rev-vdW-DF2 gives the reaction C2H4* → CH2CH* + H* on Rh(100) (remark: not checked against measurements) a reaction energy relative to isolated adsorbed species, without coadsorbate interactions of -0.20 eV.
ωB97M-V//ωB97X-D3(BJ) predicts that the gas-phase dissociation BMe2(dmp)⁺ → BMe2⁺ + dmp (dmp: 3-dimethylaminopropyl) (remark: not checked against measurements) has a fragmentation energy at 0 K of 3.03 eV.